compound	symmetry	case	functional	workfunction [eV]
tetragonal AuY₅Te₄	I4/m	(310) facet	r2SCAN	3.2
Sc7Al3	Immm	(105) surface	PBEsol	3.8
Ge$_{2}$Te$_{3}$ (0001)	R$\bar{3}$m, no. 166	-	r²SCAN+rVV10	5.0
Zr2FeNi6	C2/m	(001) surface	r2SCAN	4.8
Hf$_{5}$Ge$_{3}$ (10$\bar{1}$2)	P6$_{3}$/mcm, no. 193	-	r2SCAN	4.0
Zr$_{3}$P (1 0 0)	P4$_{2}$/n, no. 86	-	r2SCAN	3.3
NbMoB (0 6 1)	Cmcm, no. 63	-	r2SCAN	4.5
BaPdCd$_{2}$ (1 1 2)	Cmcm, no. 63	-	r2SCAN	2.9
Ag$_{3}$Cd$_{2}$ (1 0 0)	Fdd2, no. 43	-	r2SCAN	4.4
Zr$_{2}$Ti$_{2}$N$_{3}$ (1 0 1)	C2/m, no. 12	-	r2SCAN	2.7
Y$_{3}$RuGe$_{2}$ (1 0 0)	Pnma, no. 62	-	r2SCAN	3.3
Sc$_{2}$TiN$_{3}$ (10$\bar{1}$2)	P$\bar{3}$m1, no. 164	-	r2SCAN	2.5
CaAc2Ge2	P4/mbm	(211) surface	r²SCAN+rVV10	3.0
Sc2HfSe4	Cmmm	(110) surface	r2SCAN	2.2
ScMo$_{2}$O$_{6}$ (2 0 $\bar{1}$)	P2$_{1}$/c, no. 14	-	r2SCAN	5.0
gamma-TiAl (1 0 1)	-	-	r2SCAN	4.3
Ir$_{2}$Si$_{3}$ (0001)	P6$_{3}$/mmc, no. 194	-	r2SCAN	4.7
Pd2Se	Pnma	(111) surface	r2SCAN	5.1
La$_{2}$Rh (0 1 0)	Pnma, no. 62	-	r2SCAN	2.8
Ba$_{2}$Ga$_{3}$Sn (1 1 1)	Fmmm, no. 69	-	r2SCAN	3.2
HgPb2Sb2	R-3m	(01-18) surface	r²SCAN+rVV10	4.0
Ag$_{5}$Au$_{4}$Sn (2 0 1)	P$\bar{1}$, no. 2	-	r2SCAN	4.7
Hf$_{2}$Ni$_{2}$Si$_{3}$ (1 1 2)	Cmcm, no. 63	no spin	r2SCAN	4.3
HfAu (1 1 0)	P4/nmm, no. 129	-	r2SCAN	4.5